Calculated properties

We ran GGA-PBEsol on ordered Hf0.5Zr0.5Ta0.25Nb0.75Sn (C2, monoclinic) (remark: doubtful: the cell and its end members may not have kept one structure) and found that its ΔE_mix vs. I4mm HfZrNb2Sn2 and I4mm HfZrTa2Sn2 is 0.328 meV/atom.